DFT results

formula, space group, functional, bulk modulus K [GPa]
ScAsO4, Cmmm, DFT (PBEsol), 196